Within PBE, LiTmIr2 (space group Fm-3m) (remark: 4f moments left out) is found to have a magnetic moment per atom of 0.00 μ_B/atom.